Calculated properties

* wurtzite AlN alloyed with Mg and Ti at 16.7% and 16.7% of the cation sites, respectively, zero external stress, random alloy modelled by one Al₃₂Mg₈Ti₈N₄₈ SQS: r2SCAN+rVV10 effective coordination number of nitrogen 3.8, mean bond length around N 1.915 Å